Simulation summary

Task: estimate the a mean-field microkinetic model on r2SCAN+rVV10//rev-vdW-DF2 (worse than guessing on published processes) result for the CpMo(CO)3H/O₂/CH₃OH thermal ALD process for Mo on Mo(110) (doses: 10 Pa for 2 s then 100 Pa for 10 s then 100 Pa for 10 s, with 5 s purges) (remark: this model missed its lab check; the model has no sink for the precursor's carbon, so any that stays limits growth; saturation is unsure, as dense layers rebuild the surface; no growth of Mo, with solid MoO2 favoured; that may be false, as this functional puts deposition too far uphill).
Answer: net growth per cycle (GPC) of Mo at 100 °C 0.00 atoms/nm²